r2SCAN predicts that thallium pyrophosphate (#15) has an E_hull of 0.0 meV/atom, an E_coh of 4.50 eV per atom, a mass density of 6.57 g cm⁻³ and a SOC-corrected formation energy of -1.755 eV per atom. When Tl4P2O7 (phase not stated) is measured, the density is 6.79 g/cm³ (288 to 298 K).

r2SCAN predicts that Ag2CdSiSe2S2 (Fmm2) has an average atomic basin volume of silver from Bader analysis of 22.8 Å3, an average atomic basin volume of cadmium from Bader analysis of 21.4 Å3, an average atomic basin volume of silicon from Bader analysis of 7.3 Å3, an average atomic basin volume of selenium from Bader analysis of 31.2 Å3 and an average atomic basin volume of sulfur from Bader analysis of 27.3 Å3.

r2SCAN predicts that Sc3Ga3Al (C2/m) has a magnetic moment of 0.00 Bohr magnetons per atom.

r2SCAN predicts that the Ca-Pd-Au-Sn compound Ca₂Pd₃AuSn₄ (#115) has a Pd–Sn nearest-neighbor distance of 2.60 angstrom, an Au–Sn nearest-neighbor distance of 2.70 angstrom and a Ca–Sn nearest-neighbor distance of 3.45 angstrom.

r2SCAN+rVV10 predicts that C₄H₆B₁₂Cs₂I₁₂N₂ (#12) has an average Bader charge of Cs of 0.87 e, an average Bader charge of B of 0.17 e, an average Bader charge of C of 0.52 e, an average Bader charge of N of -1.38 e, an average Bader charge of H of 0.10 e and an average Bader charge of I of -0.31 e.

r2SCAN gives the La-Au-In-Ga compound LaAuInGa (#216) a number of electrons in occupied 5d states per La atom of 2.4, a lanthanum 5d band centre (filled states only, Fermi level at zero) of -3.00 eV, a number of electrons in occupied 4f states per La atom of 0.2, a lanthanum 4f band centre (filled states only, Fermi level at zero) of -1.87 eV, a number of electrons in occupied 5d states per Au atom of 9.6 and a gold 5d band centre (filled states only, Fermi level at zero) of -4.73 eV.

r2SCAN+U predicts that A-site-ordered perovskite SmCu₃Mn₄O₁₂ (remark: 4f levels left out) has a computed width of the forbidden gap in the insulating spin sub-band of 2.02 eV.

r2SCAN gives CoRu₂B₂ (cobalt ruthenium boride) (#127) a density of electronic states at εF of 0.52 per eV per atom.

r2SCAN+U gives LiAgMnCl₄ (lithium silver manganese chloride) (#74) a Néel point of 3.5 K, a mean-field estimate of the ordering temperature of 6.1 K, a Weiss temperature of -0.36 K, a magnon bandwidth of 1.3 meV, a spin-wave velocity vsw (maximum) of 0.28 km/s and a lowest magnon velocity of 0.06 km/s.

r2SCAN predicts that the Ba-Mg-Cu compound BaMgCu (#139) has an optical dielectric constant (real part, 633 nm) of -9.1 and an imaginary part of the dielectric function at 633 nm of 7.6.

r2SCAN+rVV10 gives CH₂ClI (#33) a C–H nearest-neighbor distance of 1.08 angstrom, a C–Cl nearest-neighbor distance of 1.77 angstrom and a C–I nearest-neighbor distance of 2.15 angstrom.

r2SCAN+rVV10 gives Tl₂ThBr₆ (thallium thorium bromide) (#14) a computed direct band gap with SOC of 3.80 eV.

r2SCAN+U+rVV10 predicts that Sn₂VBr₆ (tin vanadium bromide) (#14) has a magnetic moment at the V site of 2.56 μB.

r2SCAN gives Rb₂PaW₃O₁₂ (rubidium protactinium tungsten oxide) (#166) a hyperbolic spectral bandwidth Δ(ħω) of 0.00 eV and a ⟨ε2^inter⟩ (800–2500 nm) of 0.14.

r2SCAN+rVV10 shifted to the HSE06 gap predicts that Rb2PdCrS4 (Fddd) has a na(589 nm) of 4.00, a nb(589 nm) of 2.32 and a refractive index n in the crystallographic c direction at λ = 589 nm of 2.30.

r2SCAN gives Zr₂Ti₂SbAs (#107) an optical dielectric constant (real part, 633 nm) of 1.4 and an imaginary part of the dielectric function at 633 nm of 19.

r2SCAN predicts that platinum dialuminide (#62) has a Pt-5d N(EF) per eV per Pt atom of 0.17 and an Al-3p N(EF) per eV per Al atom of 0.20.

r2SCAN+rVV10 predicts that Cu₂NpBr₆ (copper neptunium bromide) (#14) has a magnetic moment of 0.00 Bohr magnetons per atom.

r2SCAN gives the Mg-Zn-Al compound Mg₂ZnAl₂ (#15) a resistivity × MFP, worst axis of 19.6 ×10⁻¹⁶ Ω m².

r2SCAN predicts that WMoBeB (tungsten molybdenum beryllium boride) (#38) has an average volume per atom of 10.8 Å^3/atom.

r2SCAN+U+rVV10 gives NiTeO4 (P2/m) a Te–O nearest-neighbor distance of 1.87 angstrom and a Ni–O nearest-neighbor distance of 2.04 angstrom.

r2SCAN+U gives FeInF₃ (iron indium fluoride) (#140) a Fe–F nearest-neighbor distance of 2.01 angstrom and an In–F nearest-neighbor distance of 2.93 angstrom.

r2SCAN+rVV10 gives AuGaI₂Br₂ (#1) an electron effective mass m* (in-plane) of 0.69 mₑ, a density-of-states mass of conduction electrons of 0.70 mₑ, a CB effective density of states at room temperature of 1.5e+19 cm^-3, an energy offset of the second conduction band from the first of 0.87 eV, an effective mass (holes) of 1.6 mₑ and an in-plane effective mass of holes of 1.5 mₑ.

r2SCAN+rVV10 shifted to the HSE06 gap predicts that LiAuI₂ (lithium gold iodide) (#166) has a static index of refraction (electronic only) of 2.09, an optical dielectric constant of 4.36, an index of refraction at 589 nm of 2.17, a long-wavelength birefringence of 0.449, a birefringence at 589 nm of 0.513 and an Abbe number (νd) of 19.

r2SCAN gives Mn₄CuGaC₂ (manganese copper gallium carbide) (#187) a number of electrons in occupied 4p states per Ga atom of 2.4, a gallium 4p band centre (filled states only, Fermi level at zero) of -3.99 eV, a number of electrons in occupied 2p states per C atom of 3.4 and a carbon 2p band centre (filled states only, Fermi level at zero) of -5.29 eV.

r2SCAN gives Pt (I4/mmm) a hyperbolic spectral bandwidth Δ(ħω) of 0.00 eV and a ⟨ε2^inter⟩ (800–2500 nm) of 35.

r2SCAN predicts that the Ba-Ca-Al compound BaCaAl (#107) has an unscreened Drude plasma frequency ħω_p of 2.21 eV, an energy of the lowest-lying plasmon of 9.01 eV, a localized surface plasmon resonance quality factor −ε1/ε2 at 633 nm of 0.69, a fraction of incident sunlight absorbed by an opaque specimen of 40 %, a luminous transmittance T_lum for a 10 nm thin film of 44 % and a ⟨ε2^inter⟩ (800–2500 nm) of 38.

r2SCAN+U gives CaFeV(P₂O₇)₂ (#1) a stiffness coefficient c44 of 55.8 GPa, a stiffness coefficient c55 of 33.5 GPa, a stiffness coefficient c66 of 30.9 GPa, a stiffness coefficient c14 of -1.4 GPa, a stiffness coefficient c15 of -1.0 GPa and a stiffness coefficient c16 of 15.5 GPa.

r2SCAN predicts that the La-Ni-Ir-Al compound LaNiIr₂Al₄ (#166) has a bulk modulus B0 of 120 GPa.

r2SCAN gives RuSb₂O₆ (#136) a saturation magnetization of 0.022 T and a spin polarization ratio at the Fermi level of -86 %.

r2SCAN predicts that the Y-Ag-In compound Y₃AgIn₂ (#164) has a ⟨ε2^inter⟩ (800–2500 nm) of 25.

r2SCAN shifted to the HSE06 gap predicts that MgGeSiO₅ (#15) has an energy at which direct absorption first reaches 1 per micrometre of 6.26 eV, a computed blueshift of the absorption onset from the bandgap of 0.63 eV, an energy at which direct absorption first reaches 10 per micrometre of 7.43 eV, a direct absorption coefficient at 589 nm of 0.00 per μm and a limiting efficiency of a 0.5-micrometre-thick solar cell based on the direct absorption spectrum of 0.0 %.